Computed values

Sc2SbTe in P4/mmm, S substituting for Te, 1 in 8 / r2SCAN meta-GGA (remark: doubtful) / density of states within about 0.4 eV of the Fermi level 0.464 states/eV per atom
AgInGa2 intermetallic in No. 123, neutral silver on the indium site, calculated in a cell of 32 atoms / r2SCAN+D3(BJ) / density of states within about 0.4 eV of the Fermi level 0.361 states/eV per atom
VWRh6 in P-6m2, neutral Rh vacancy (site 1 of 2), 24-atom cell / HSE06 hybrid DFT / density of states within about 0.4 eV of the Fermi level 0.528 states/eV per atom
1T-NbTe2 in P-3m1, Pb substituting for Nb, 25% Pb / MS-B86bl / density of states within about 0.4 eV of the Fermi level 0.497 states/eV per atom
D88 Zr5Si3, substitutional ruthenium on the zirconium site (8-fold site), 5% Ru substitution / r2SCAN meta-GGA / density of states within about 0.4 eV of the Fermi level 0.549 states/eV per atom
Cu3Zn intermetallic in No. 139, substitutional gallium on the zinc site, 1 out of 9 / DFT (PBEsol) / density of states within about 0.4 eV of the Fermi level 0.288 states/eV per atom
Ca2MgNi2 in P4/mbm / DFT-LDA / density of states within about 0.4 eV of the Fermi level 0.659 states/eV per atom
Ga4N2PAs in No. 6 / BEEF-vdW / density of states within about 0.4 eV of the Fermi level 0.091 states/eV per atom
yttrium cobalt germanide (Y2Co3Ge) in No. 166, substitutional scandium on the yttrium site, 1 out of 8 / r2SCAN+SOC / density of states within about 0.4 eV of the Fermi level 1.032 states/eV per atom
calcium bismuth antimonide (Ca4Bi2Sb) in No. 122, substitutional indium on the bismuth site, 1 out of 8 / rMS-RPBEl / density of states within about 0.4 eV of the Fermi level 0.233 states/eV per atom
2H-TaSe2 in No. 194 / r2SCAN+rVV10 / density of states within about 0.4 eV of the Fermi level 0.628 states/eV per atom
SrPtZn intermetallic in No. 129, neutral missing platinum atom, calculated in a cell of 24 atoms / DFT-LDA / density of states within about 0.4 eV of the Fermi level 0.451 states/eV per atom
GaGe2Sb in I-42d, neutral Sb-on-Ga antisite, 32-atom cell / WC / density of states within about 0.4 eV of the Fermi level 0.267 states/eV per atom
In6AlP3As4 in Cm, neutral P vacancy (site 2 of 3), 42-atom cell / r2SCAN meta-GGA / density of states within about 0.4 eV of the Fermi level 0.356 states/eV per atom
calcium lanthanum platinum silicide (CaLaPtSi) in No. 6 / DFT (PBEsol) / density of states within about 0.4 eV of the Fermi level 0.720 states/eV per atom / shear modulus (Hill average) 22.41 GPa / Young's modulus (Hill average) 60.61 GPa / highest zone-centre vibration of the computed cell 320.9 cm⁻¹ / energy of mixing from Ca2PtSi and La2PtSi in the P21/m structure 2.351 meV/atom / Poisson's ratio (Hill average) 0.353
CuNi2TeO6 in No. 146, neutral missing nickel atom (site 2 of 2), calculated in a cell of 40 atoms / PBEsol+U / density of states within about 0.4 eV of the Fermi level 0.192 states/eV per atom / spin polarisation near the Fermi level 16.76 % / net spin moment of the cell 4.346 μB / largest spin moment on one atom 1.735 μB